Calculated properties

DFT (PBE) gives FeIrNi₂ in Pmm2 (at 3 GPa) an a-axis lattice constant of 3.607 angstrom, a cell length b of 3.666 angstrom, a unit-cell edge length c of 7.259 angstrom, a ρ_calc of 12.64 g cm⁻³, a mean nearest-neighbour distance of 2.521 angstrom and a minimum first-shell coordination distance d_min of Ir of 2.554 angstrom.
PBE+U gives Li2V3InO8 in C2/m an a-axis lattice constant of 10.29 angstrom, a cell length b of 6.054 angstrom, a unit-cell edge length c of 6.319 angstrom and a β (conventional cell) of 124.8 degrees.
DFT (PBEsol) gives S₄SnV in Cmmm an a-axis lattice constant of 8.046 angstrom, a cell length b of 8.066 angstrom, a unit-cell edge length c of 3.735 angstrom, a ρ_calc of 4.082 g cm⁻³ and a mean nearest-neighbour distance of 2.378 angstrom.
PBE+D3(BJ) gives S₇SeW₄ in Pm (-0.8% biaxial strain in the (001) plane) an a-axis lattice constant of 5.442 angstrom, a cell length b of 3.144 angstrom, a unit-cell edge length c of 12.27 angstrom, a ρ_calc of 8.217 g cm⁻³, a mean nearest-neighbour distance of 2.412 angstrom and a minimum first-shell coordination distance d_min of W of 2.396 angstrom.